Relaxed structures from a DFT study of AlCl3F adsorbed on Al-terminated Al3Ta(110) precovered with 8.6 F per nm²

They can include metastable forms and reference structures, such as a clean host or a free molecule. Learned potentials proposed many of the starting structures, and made any amorphous part.

A slab (Al67Cl3F13Ta18), relaxed in rev-vdW-DF2 with the first 48 atoms held:
101
Lattice="10.8783 0 0 -2.7196 12.8247 0 0 0 27.5" pbc="T T F"
Al 1.36 2.138 6
Al 4.079 2.138 6
Al 6.799 2.138 6
Al 9.518 2.138 6
Al -1.36 6.412 6
Al 1.36 6.412 6
Al 4.079 6.412 6
Al 6.799 6.412 6
Al -1.36 10.687 6
Al 1.36 10.687 6
Al 4.079 10.687 6
Al 6.799 10.687 6
Al 0 0 7.36
Ta 2.72 0 7.36
Al 5.439 0 7.36
Ta 8.159 0 7.36
Ta 0 4.275 7.36
Al 2.72 4.275 7.36
Ta 5.439 4.275 7.36
Al 8.159 4.275 7.36
Al 0 8.55 7.36
Ta 2.72 8.55 7.36
Al 5.439 8.55 7.36
Ta 8.159 8.55 7.36
Al 1.36 2.138 8.72
Al 4.079 2.138 8.72
Al 6.799 2.138 8.72
Al 9.518 2.138 8.72
Al -1.36 6.412 8.72
Al 1.36 6.412 8.72
Al 4.079 6.412 8.72
Al 6.799 6.412 8.72
Al -1.36 10.687 8.72
Al 1.36 10.687 8.72
Al 4.079 10.687 8.72
Al 6.799 10.687 8.72
Ta 0 0 10.079
Al 2.72 0 10.079
Ta 5.439 0 10.079
Al 8.159 0 10.079
Al 0 4.275 10.079
Ta 2.72 4.275 10.079
Al 5.439 4.275 10.079
Ta 8.159 4.275 10.079
Ta 0 8.55 10.079
Al 2.72 8.55 10.079
Ta 5.439 8.55 10.079
Al 8.159 8.55 10.079
Al 1.344 6.434 11.401
Al 6.79 6.42 11.449
Al -1.353 10.675 11.432
Al 1.359 10.667 11.443
Al 4.08 2.119 11.507
Al 6.807 2.142 11.468
Al 9.529 2.154 11.467
Al 4.082 6.419 11.475
Al 9.508 6.435 11.456
Al 4.086 10.689 11.46
Al 6.806 10.698 11.454
Al 1.361 2.132 11.598
Ta 2.71 8.538 12.73
Ta 8.146 8.561 12.699
Ta 0.038 12.743 12.716
Ta 5.468 12.817 12.723
Al 2.691 4.345 12.847
Ta 5.398 4.262 12.755
Ta -0.013 4.351 12.769
Al -0.034 8.617 12.836
Al 0.021 0.011 12.929
Al 8.134 4.307 12.897
Al 5.445 8.539 12.874
Al 2.787 12.756 12.881
Al 1.293 6.565 14.046
Al 6.747 2.136 14.21
Al 9.643 2.152 14.203
Al 6.794 6.424 14.21
Al 9.495 6.487 14.222
Al 1.41 10.617 14.245
Al -1.362 10.693 14.227
Al 6.806 10.659 14.228
Al 4.013 6.438 14.302
Al 4.08 10.616 14.261
F 3.108 1.115 14.524
Al 4.043 2.648 14.6
Al 0.926 3.607 15.165
F 8.178 2.413 15.348
F 5.481 6.842 15.415
F 0.004 6.947 15.372
F 0.011 10.383 15.446
F 8.16 6.141 15.459
F 5.454 10.338 15.468
F 2.744 10.989 15.496
F 8.157 10.955 15.471
F 5.428 1.925 15.555
F -0.012 2.102 15.643
F 2.65 3.182 15.705
F 3.17 5.938 15.998
Cl 0.696 4.611 17.295
Al 2.67 5.67 17.68
Cl 4.053 4.357 18.549
Cl 2.234 7.537 18.516

A slab (Al67Cl3F13Ta18), relaxed in rev-vdW-DF2 with the first 48 atoms held:
101
Lattice="10.8783 0 0 -2.7196 12.8247 0 0 0 27.5" pbc="T T F"
Al 1.36 2.138 6
Al 4.079 2.138 6
Al 6.799 2.138 6
Al 9.518 2.138 6
Al -1.36 6.412 6
Al 1.36 6.412 6
Al 4.079 6.412 6
Al 6.799 6.412 6
Al -1.36 10.687 6
Al 1.36 10.687 6
Al 4.079 10.687 6
Al 6.799 10.687 6
Al 0 0 7.36
Ta 2.72 0 7.36
Al 5.439 0 7.36
Ta 8.159 0 7.36
Ta 0 4.275 7.36
Al 2.72 4.275 7.36
Ta 5.439 4.275 7.36
Al 8.159 4.275 7.36
Al 0 8.55 7.36
Ta 2.72 8.55 7.36
Al 5.439 8.55 7.36
Ta 8.159 8.55 7.36
Al 1.36 2.138 8.72
Al 4.079 2.138 8.72
Al 6.799 2.138 8.72
Al 9.518 2.138 8.72
Al -1.36 6.412 8.72
Al 1.36 6.412 8.72
Al 4.079 6.412 8.72
Al 6.799 6.412 8.72
Al -1.36 10.687 8.72
Al 1.36 10.687 8.72
Al 4.079 10.687 8.72
Al 6.799 10.687 8.72
Ta 0 0 10.079
Al 2.72 0 10.079
Ta 5.439 0 10.079
Al 8.159 0 10.079
Al 0 4.275 10.079
Ta 2.72 4.275 10.079
Al 5.439 4.275 10.079
Ta 8.159 4.275 10.079
Ta 0 8.55 10.079
Al 2.72 8.55 10.079
Ta 5.439 8.55 10.079
Al 8.159 8.55 10.079
Al -1.361 10.671 11.45
Al 1.366 10.708 11.425
Al 4.076 10.71 11.426
Al 1.356 2.122 11.455
Al 4.083 2.119 11.455
Al 6.799 2.112 11.46
Al 9.518 2.115 11.456
Al -1.353 6.398 11.455
Al 6.79 6.399 11.454
Al 6.797 10.672 11.452
Al 1.363 6.451 11.621
Al 4.076 6.451 11.619
Ta 5.44 4.224 12.745
Ta 8.156 8.547 12.722
Ta 2.719 8.709 12.672
Ta 0.003 12.796 12.698
Ta 5.439 12.8 12.705
Ta 0.001 4.229 12.756
Al 2.72 4.27 12.819
Al 8.158 4.233 12.888
Al 0 8.575 12.914
Al 5.437 8.568 12.92
Al 2.728 12.757 12.884
Al 8.153 12.795 12.862
Al 1.357 2.047 14.201
Al 4.094 2.023 14.2
Al 6.8 2.098 14.23
Al 9.522 2.11 14.225
Al -1.311 6.442 14.166
Al 6.74 6.427 14.173
Al -1.345 10.724 14.237
Al 6.786 10.721 14.235
Al 1.358 10.669 14.283
Al 4.077 10.664 14.283
Al 1.03 5.28 14.972
Al 4.394 5.254 14.952
F 2.71 6.046 15.23
F 8.159 6.112 15.34
F 0.002 1.702 15.434
F 5.444 1.72 15.447
F 2.733 2.35 15.428
F 8.163 2.405 15.461
F 5.464 6.609 15.549
F -0.026 6.675 15.521
F -0.019 10.389 15.501
F 5.458 10.395 15.499
F 8.16 11.015 15.45
F 2.718 11.053 15.504
F 4.193 4.489 16.605
Cl 1.097 4.363 17.15
Al 3.152 4.641 18.059
Cl 3.347 6.625 18.7
Cl 3.536 3.002 19.29

A slab (Al67Cl3F13Ta18), relaxed in rev-vdW-DF2 with the first 48 atoms held:
101
Lattice="10.8783 0 0 -2.7196 12.8247 0 0 0 27.5" pbc="T T F"
Al 1.36 2.138 6
Al 4.079 2.138 6
Al 6.799 2.138 6
Al 9.518 2.138 6
Al -1.36 6.412 6
Al 1.36 6.412 6
Al 4.079 6.412 6
Al 6.799 6.412 6
Al -1.36 10.687 6
Al 1.36 10.687 6
Al 4.079 10.687 6
Al 6.799 10.687 6
Al 0 0 7.36
Ta 2.72 0 7.36
Al 5.439 0 7.36
Ta 8.159 0 7.36
Ta 0 4.275 7.36
Al 2.72 4.275 7.36
Ta 5.439 4.275 7.36
Al 8.159 4.275 7.36
Al 0 8.55 7.36
Ta 2.72 8.55 7.36
Al 5.439 8.55 7.36
Ta 8.159 8.55 7.36
Al 1.36 2.138 8.72
Al 4.079 2.138 8.72
Al 6.799 2.138 8.72
Al 9.518 2.138 8.72
Al -1.36 6.412 8.72
Al 1.36 6.412 8.72
Al 4.079 6.412 8.72
Al 6.799 6.412 8.72
Al -1.36 10.687 8.72
Al 1.36 10.687 8.72
Al 4.079 10.687 8.72
Al 6.799 10.687 8.72
Ta 0 0 10.079
Al 2.72 0 10.079
Ta 5.439 0 10.079
Al 8.159 0 10.079
Al 0 4.275 10.079
Ta 2.72 4.275 10.079
Al 5.439 4.275 10.079
Ta 8.159 4.275 10.079
Ta 0 8.55 10.079
Al 2.72 8.55 10.079
Ta 5.439 8.55 10.079
Al 8.159 8.55 10.079
Al 4.073 2.137 11.446
Al 6.804 6.389 11.444
Al -1.351 10.672 11.43
Al 1.372 10.694 11.44
Al 6.793 10.677 11.421
Al 1.342 2.131 11.455
Al 6.796 2.117 11.463
Al 9.514 2.118 11.463
Al -1.348 6.402 11.458
Al 4.065 10.685 11.457
Al 1.362 6.472 11.637
Al 4.065 6.457 11.615
Ta 2.69 -0.001 12.695
Ta 8.177 8.547 12.74
Ta 2.72 8.693 12.733
Ta 5.398 12.774 12.739
Ta -0.01 4.242 12.758
Ta 5.436 4.232 12.751
Al 2.709 4.272 12.814
Al 5.52 8.528 12.787
Al 2.688 12.798 12.83
Al 8.158 4.233 12.889
Al 0.034 8.625 12.943
Al 8.123 12.795 12.938
Al -1.442 10.7 14.145
Al 6.798 10.668 14.118
Al 4.064 2.043 14.194
Al 1.328 2.076 14.207
Al 6.777 2.123 14.233
Al 9.503 2.124 14.238
Al 6.729 6.409 14.18
Al -1.328 6.467 14.183
Al 1.166 10.931 14.29
F 3.653 9.277 14.579
Al 4.187 11.086 14.593
Al 1.016 5.288 14.97
Al 4.383 5.256 14.955
F 2.7 6.042 15.241
F 5.418 1.71 15.438
F 2.713 2.371 15.435
F 8.14 6.088 15.352
F -0.022 1.73 15.459
F 8.137 2.419 15.469
F 5.442 6.628 15.539
F -0.037 6.681 15.534
F -0.158 10.499 15.523
F 2.569 11.245 15.482
F 5.618 10.559 15.622
F 4.192 4.489 16.608
Cl 1.083 4.373 17.159
Al 3.145 4.571 18.062
Cl 3.371 6.51 18.818
Cl 3.518 2.86 19.2

A slab (Al67Cl3F13Ta18), relaxed in rev-vdW-DF2 with the first 48 atoms held:
101
Lattice="10.8783 0 0 -2.7196 12.8247 0 0 0 27.5" pbc="T T F"
Al 1.36 2.138 6
Al 4.079 2.138 6
Al 6.799 2.138 6
Al 9.518 2.138 6
Al -1.36 6.412 6
Al 1.36 6.412 6
Al 4.079 6.412 6
Al 6.799 6.412 6
Al -1.36 10.687 6
Al 1.36 10.687 6
Al 4.079 10.687 6
Al 6.799 10.687 6
Al 0 0 7.36
Ta 2.72 0 7.36
Al 5.439 0 7.36
Ta 8.159 0 7.36
Ta 0 4.275 7.36
Al 2.72 4.275 7.36
Ta 5.439 4.275 7.36
Al 8.159 4.275 7.36
Al 0 8.55 7.36
Ta 2.72 8.55 7.36
Al 5.439 8.55 7.36
Ta 8.159 8.55 7.36
Al 1.36 2.138 8.72
Al 4.079 2.138 8.72
Al 6.799 2.138 8.72
Al 9.518 2.138 8.72
Al -1.36 6.412 8.72
Al 1.36 6.412 8.72
Al 4.079 6.412 8.72
Al 6.799 6.412 8.72
Al -1.36 10.687 8.72
Al 1.36 10.687 8.72
Al 4.079 10.687 8.72
Al 6.799 10.687 8.72
Ta 0 0 10.079
Al 2.72 0 10.079
Ta 5.439 0 10.079
Al 8.159 0 10.079
Al 0 4.275 10.079
Ta 2.72 4.275 10.079
Al 5.439 4.275 10.079
Ta 8.159 4.275 10.079
Ta 0 8.55 10.079
Al 2.72 8.55 10.079
Ta 5.439 8.55 10.079
Al 8.159 8.55 10.079
Al -1.361 10.671 11.45
Al 1.366 10.708 11.425
Al 4.076 10.71 11.426
Al 1.356 2.122 11.455
Al 4.083 2.119 11.454
Al 6.799 2.112 11.46
Al 9.518 2.115 11.456
Al -1.353 6.398 11.455
Al 6.79 6.399 11.454
Al 6.797 10.672 11.452
Al 1.363 6.451 11.622
Al 4.076 6.451 11.619
Ta 5.44 4.224 12.744
Ta 8.156 8.547 12.722
Ta 2.719 8.709 12.672
Ta 0.003 12.796 12.698
Ta 5.439 12.8 12.705
Ta 0.001 4.229 12.756
Al 2.72 4.27 12.819
Al 8.158 4.233 12.888
Al -0.001 8.575 12.914
Al 5.437 8.567 12.92
Al 2.728 12.756 12.884
Al 8.153 12.795 12.862
Al 1.356 2.046 14.201
Al 4.093 2.022 14.199
Al 6.8 2.098 14.23
Al 9.521 2.109 14.225
Al -1.31 6.442 14.166
Al 6.739 6.426 14.174
Al -1.345 10.724 14.237
Al 6.786 10.721 14.235
Al 1.358 10.669 14.283
Al 4.077 10.664 14.283
Al 1.03 5.279 14.972
Al 4.393 5.252 14.953
F 2.71 6.044 15.234
F 8.159 6.112 15.34
F 0.001 1.7 15.433
F 5.444 1.72 15.447
F 2.732 2.349 15.428
F 8.163 2.404 15.461
F -0.026 6.673 15.522
F -0.019 10.389 15.501
F 5.458 10.395 15.499
F 8.16 11.015 15.45
F 2.718 11.053 15.504
F 5.463 6.605 15.552
F 4.193 4.477 16.6
Cl 1.092 4.358 17.149
Al 3.152 4.587 18.058
Cl 3.361 6.546 18.765
Cl 3.526 2.903 19.231

A slab (Al67Cl3F13Ta18), relaxed in rev-vdW-DF2 with the first 48 atoms held:
101
Lattice="10.8783 0 0 -2.7196 12.8247 0 0 0 27.5" pbc="T T F"
Al 1.36 2.138 6
Al 4.079 2.138 6
Al 6.799 2.138 6
Al 9.518 2.138 6
Al -1.36 6.412 6
Al 1.36 6.412 6
Al 4.079 6.412 6
Al 6.799 6.412 6
Al -1.36 10.687 6
Al 1.36 10.687 6
Al 4.079 10.687 6
Al 6.799 10.687 6
Al 0 0 7.36
Ta 2.72 0 7.36
Al 5.439 0 7.36
Ta 8.159 0 7.36
Ta 0 4.275 7.36
Al 2.72 4.275 7.36
Ta 5.439 4.275 7.36
Al 8.159 4.275 7.36
Al 0 8.55 7.36
Ta 2.72 8.55 7.36
Al 5.439 8.55 7.36
Ta 8.159 8.55 7.36
Al 1.36 2.138 8.72
Al 4.079 2.138 8.72
Al 6.799 2.138 8.72
Al 9.518 2.138 8.72
Al -1.36 6.412 8.72
Al 1.36 6.412 8.72
Al 4.079 6.412 8.72
Al 6.799 6.412 8.72
Al -1.36 10.687 8.72
Al 1.36 10.687 8.72
Al 4.079 10.687 8.72
Al 6.799 10.687 8.72
Ta 0 0 10.079
Al 2.72 0 10.079
Ta 5.439 0 10.079
Al 8.159 0 10.079
Al 0 4.275 10.079
Ta 2.72 4.275 10.079
Al 5.439 4.275 10.079
Ta 8.159 4.275 10.079
Ta 0 8.55 10.079
Al 2.72 8.55 10.079
Ta 5.439 8.55 10.079
Al 8.159 8.55 10.079
Al 4.069 2.117 11.445
Al 4.082 6.424 11.447
Al -1.35 10.671 11.417
Al 6.798 2.135 11.459
Al 9.534 2.147 11.465
Al -1.361 6.437 11.472
Al 1.35 6.429 11.469
Al 6.799 6.424 11.45
Al 1.367 10.673 11.45
Al 4.088 10.691 11.451
Al 6.803 10.702 11.453
Al 1.367 2.114 11.628
Ta -0.003 4.319 12.745
Ta 5.43 4.291 12.71
Ta 2.727 8.568 12.704
Ta 8.164 8.588 12.701
Ta 0.028 12.712 12.699
Ta 5.449 12.818 12.718
Al 2.729 4.326 12.857
Al 8.148 4.297 12.899
Al -0.007 8.596 12.884
Al 5.447 8.571 12.868
Al -2.711 12.804 12.903
Al 2.732 12.784 12.905
Al 4.008 2.183 14.118
Al 6.77 2.138 14.19
Al 9.575 2.123 14.198
Al -1.321 6.387 14.246
Al 6.801 6.443 14.201
Al 1.38 6.538 14.242
Al 4.084 6.463 14.206
Al 6.823 10.646 14.24
Al 4.078 10.66 14.238
Al -1.351 10.693 14.282
Al 1.364 10.675 14.275
Al 1.03 3.302 15.028
F 2.596 2.314 15.258
F 5.348 1.862 15.359
F 8.137 2.387 15.366
F 2.743 6.154 15.434
F 8.152 6.219 15.421
F 0.011 6.849 15.44
F 5.447 6.763 15.42
F 5.448 10.36 15.448
F 0.007 10.315 15.494
F 2.737 10.996 15.479
F 8.153 10.997 15.488
F -0.069 1.931 15.558
F 1.26 4.097 16.582
Cl 9.346 4.391 17.714
Al 0.53 4.481 18.25
Cl 1.285 6.414 18.637
Cl 1.247 2.878 19.412

A slab (Al66F12Ta18), relaxed in rev-vdW-DF2 with the first 48 atoms held:
96
Lattice="10.8783 0 0 -2.7196 12.8247 0 0 0 27.5" pbc="T T F"
Al 1.36 2.138 6
Al 4.079 2.138 6
Al 6.799 2.138 6
Al 9.518 2.138 6
Al -1.36 6.412 6
Al 1.36 6.412 6
Al 4.079 6.412 6
Al 6.799 6.412 6
Al -1.36 10.687 6
Al 1.36 10.687 6
Al 4.079 10.687 6
Al 6.799 10.687 6
Al 0 0 7.36
Ta 2.72 0 7.36
Al 5.439 0 7.36
Ta 8.159 0 7.36
Ta 0 4.275 7.36
Al 2.72 4.275 7.36
Ta 5.439 4.275 7.36
Al 8.159 4.275 7.36
Al 0 8.55 7.36
Ta 2.72 8.55 7.36
Al 5.439 8.55 7.36
Ta 8.159 8.55 7.36
Al 1.36 2.138 8.72
Al 4.079 2.138 8.72
Al 6.799 2.138 8.72
Al 9.518 2.138 8.72
Al -1.36 6.412 8.72
Al 1.36 6.412 8.72
Al 4.079 6.412 8.72
Al 6.799 6.412 8.72
Al -1.36 10.687 8.72
Al 1.36 10.687 8.72
Al 4.079 10.687 8.72
Al 6.799 10.687 8.72
Ta 0 0 10.079
Al 2.72 0 10.079
Ta 5.439 0 10.079
Al 8.159 0 10.079
Al 0 4.275 10.079
Ta 2.72 4.275 10.079
Al 5.439 4.275 10.079
Ta 8.159 4.275 10.079
Ta 0 8.55 10.079
Al 2.72 8.55 10.079
Ta 5.439 8.55 10.079
Al 8.159 8.55 10.079
Al 1.36 2.14 11.458
Al 4.079 2.14 11.458
Al 6.799 2.139 11.458
Al 9.518 2.139 11.458
Al -1.36 6.415 11.458
Al 1.36 6.413 11.458
Al 4.079 6.413 11.458
Al 6.799 6.415 11.457
Al -1.36 10.69 11.458
Al 1.36 10.689 11.458
Al 4.08 10.689 11.457
Al 6.799 10.69 11.458
Ta 2.72 0.003 12.713
Ta 8.159 0.003 12.713
Ta 0 4.277 12.713
Ta 5.439 4.277 12.713
Ta 2.72 8.552 12.713
Ta 8.159 8.553 12.713
Al 0 0.003 12.894
Al 5.439 0.004 12.893
Al 2.719 4.278 12.894
Al 8.159 4.277 12.894
Al 0 8.552 12.894
Al 5.439 8.553 12.894
Al 1.36 2.14 14.22
Al 4.079 2.141 14.22
Al 6.799 2.14 14.22
Al 9.518 2.139 14.221
Al -1.36 6.414 14.219
Al 1.359 6.415 14.221
Al 4.079 6.416 14.221
Al 6.799 6.414 14.219
Al -1.361 10.689 14.221
Al 1.359 10.691 14.22
Al 4.079 10.691 14.22
Al 6.799 10.69 14.221
F 8.159 2.457 15.45
F 8.159 6.099 15.449
F 2.719 11.007 15.449
F 0 1.826 15.45
F 5.439 1.826 15.45
F 2.72 2.457 15.45
F 2.719 6.1 15.45
F 0 6.731 15.45
F 5.439 6.731 15.45
F 0 10.375 15.45
F 5.439 10.376 15.45
F 8.159 11.008 15.451
